At the MS-B86bl level, zinc on the magnesium site (ZnMg) in MgNi₄Sb (space group F4̄3m) (substituted fraction x = 1/4) shows a density of electronic states g(E) within roughly 0.4 eV on either side of the Fermi level of 0.901 states/eV per atom. According to r²SCAN, a neutral magnesium-site vacancy (VMg) (next to 5 Se and 1 Te) in ordered MgPbSe₁.₅Te₀.₅ (space group P1) (vs. pure elements, 32 atoms/cell) has a formation enthalpy of 3.31 eV. At the r²SCAN level, palladium on the gold site (PdAu) (12-fold site) in Au₄AgCu₂ (space group Pbam) (substituted fraction x = 1/16) shows a lattice parameter a of 5.363 angstrom, a b lattice parameter of 10.28 angstrom, a c of 4.188 angstrom, an average distance from the impurity site to the 12 nearest atoms of 2.827 angstrom and a volume change per atom of -0.679 %. According to MS2, V3W5 (space group Im-3m) has a density of electronic states g(E) within roughly 0.4 eV on either side of the Fermi level of 0.646 states/eV per atom. At the PET-MAD-S 1.6 (machine-learned potential) level, Ga substituting for Zn in Mg3ZnO4 (space group Imm2) (1 in 4) shows a substitution energy E_sub of 0.76 eV. According to GGA-PBEsol, a sheet of ordered GeS₁.₅Te₀.₂₅Se₀.₂₅ has a density of electronic states g(E) within roughly 0.4 eV on either side of the Fermi level of 0.205 states/eV per atom. According to PET-OMAD-S+D3(BJ) (machine-learned potential), a neutral As vacancy (site 1 of 4) in Al3As2Sb (space group P1) (24-atom cell, from the pure elements) has a formation enthalpy of 3.57 eV. At the HSE level, a neutral silicon-site vacancy (VSi) in Pd₈Si₂P (space group P1̄) (33-atom supercell) shows a density of electronic states g(E) within roughly 0.4 eV on either side of the Fermi level of 0.290 states/eV per atom. At the HSE level, the (010) face of LaNiAu₂ (space group Cmcm) (t_film = 14.6 Å) (remark: doubtful: it includes the strain energy of another functional's geometry) shows a surface energy per unit area of 1.08 J/m^2. At the r2SCAN+D3(BJ) level, a sheet of PdF4 (space group Cmce) (3 layers) shows a density of electronic states g(E) within roughly 0.2 eV on either side of the Fermi level of 0.437 states/eV per atom. According to rev-vdW-DF2, the (100) face of BaCuSe₂ (space group P4/nmm) (t_film = 9.1 Å) has a work function of 4.78 eV. According to LDA, SrCaCu4Al6 (space group P6/mmm) (remark: doubtful: it includes the strain energy of another functional's geometry) has a ΔH_mix relative to SrCu₂Al₃ (P6/mmm) and CaCu₂Al₃ (P6/mmm) of 2.694 meV atom⁻¹. According to HSE, the (112̄0) face of ordered Mg₀.₂₅Cd₀.₇₅S₀.₂₅Te₀.₇₅ (space group P3m1) (t_film = 6.7 Å) has an E_vac − E_CBM of 3.27 eV. At the HSE level, I substituting for Te in Nb3AsTe3 (space group P63/m) (1 in 18) shows a density of electronic states g(E) within roughly 0.4 eV on either side of the Fermi level of 0.296 states/eV per atom. According to r²SCAN, the (101) face of TaCo₄Al₅ (space group P4/mmm) (t_film = 8.3 Å) has a work function of 4.01 eV. According to GGA-PBEsol, Pd5Au4Bi (space group P4/mmm) has a density of electronic states g(E) within roughly 0.2 eV on either side of the Fermi level of 0.453 states/eV per atom, a C11 of 168.7 GPa, a C12 of 174.7 GPa, a C13 of 144.3 GPa, a C33 of 217.7 GPa and a C44 of 69.70 GPa. According to r²SCAN, the (100) face of LaRuGe₃ (space group I4mm) (t_film = 4.4 Å) has a density of electronic states g(E) within roughly 0.2 eV on either side of the Fermi level of 0.510 states/eV per atom. At the EV93 level, Li₂PbGeS₃Se (space group Cm) shows an average electron effective mass of 0.44 mₑ. According to GGA-PBEsol, Mg₂HfGa₅ (space group I4/mmm) (remark: without LO-TO splitting) has a highest optical phonon frequency at Γ of 325 cm-1. At the rMS-RPBEl level, neutral antisite scandium on the yttrium sublattice (ScY) in YSc₂Cu (space group Cmcm) (32-atom supercell) shows a density of electronic states g(E) within roughly 0.4 eV on either side of the Fermi level of 1.062 states/eV per atom. At the LDA level, ScZrGa₄ (space group F4̄3m) shows a density of electronic states g(E) within roughly 0.4 eV on either side of the Fermi level of 0.423 states/eV per atom. At the r²SCAN level, selenium on the chlorine site (SeCl) in a sheet of CaZnAsCl (substituted fraction x = 1/8) (remark: doubtful) shows a work function of 5.17 eV. At the HSE level, a (0001) film of TaNb₂Co₉ (film thickness ~12 Å, plane indexed on the ordered lattice) shows a calculated VBM–CBM gap of 0.00 eV. According to rVV10, SiTeI (space group C2/m) has a G_VRH of 10.59 GPa, an isotropic Young's modulus in the Voigt–Reuss–Hill (VRH) scheme of 27.06 GPa and a polycrystalline Poisson's ratio ν (Hill average) of 0.278. At the GGA-PBEsol level, MgAuO2 (space group Cmmm) (remark: doubtful: two programs disagree under PBEsol) shows a ΔE_f of -1.44 eV per atom. According to HSE12s, the (100) face of CaMnFeGe₂ (space group I4̄m2) (t_film = 3.9 Å) has a calculated VBM–CBM gap of 0.00 eV. According to BLYP, the (112̄0) face of ordered Sn₀.₂₅Ge₀.₇₅ (space group R3̄) (t_film = 10.3 Å) has a work function of 4.25 eV. According to GGA-PBEsol, BaSrPbV₂O₈ (space group R3m) has a ΔE_f of -2.60 eV per atom. At the r²SCAN level, neutral antisite aluminum on the zirconium sublattice (AlZr) in Sc₂ZrAl₆ (space group P6/mmm) (54-atom supercell) shows a mean outward displacement of first-shell atoms from the defect site of -0.073 angstrom and a largest displacement of a host atom of 0.191 angstrom. At the r²SCAN level, the (100) face of HfZr₅N₅ (space group C2/m) (t_film = 4.8 Å) shows a surface energy per unit area of 2.98 J/m^2. At the GGA-PBEsol level, the (001) surface of Nb4CrN5 (space group I4/m) (6.5 Å film) shows a surface energy per unit area of 1.50 J/m^2. According to B3LYP, neutral antisite nitrogen on the phosphorus sublattice (NP) (next to 4 Al) in Ga₃Al₂N₂P₃ (space group I4̄m2) (50-atom supercell) has a calculated largest eigenvalue gap in the neighborhood of the Fermi level of 1.330 eV and a calculated energy gap between occupied and unoccupied states of 1.330 eV.